Calculated properties

Within r²SCAN+D3(BJ), a neutral titanium vacancy in TiRhCuAl (space group F-43m, #216) (32-site supercell) is found to have a N(E) within ~0.4 eV of E<sub>F</sub> of 0.657 states/eV per atom. Within DFT (PBEsol), Nb substituting for Ti in Ti2V3Fe (space group R-3m) (12.5% Nb) is found to have a N(E) within ~0.4 eV of E<sub>F</sub> of 0.930 states/eV per atom. Bi substituting for Si in Sc2Rh5B2Si (space group P4/mbm) (1 in 4) was studied in r²SCAN+SOC, where its N(E) within ~0.4 eV of E<sub>F</sub> equals 0.250 states/eV per atom. Within r²SCAN+rVV10, neutral interstitial carbon in MnCo<sub>7</sub> (space group Fm-3m, #225) (32-site supercell) is found to have a N(E) within ~0.4 eV of E<sub>F</sub> of 0.724 states/eV per atom, a near-E<sub>F</sub> spin polarization of -55.43 % and a largest local magnetic moment (spin contribution) of 3.315 Bohr magnetons.